First-principles data

- Nb2Ru6B (space group Fm-3m): r2SCAN+rVV10 bulk modulus 297 GPa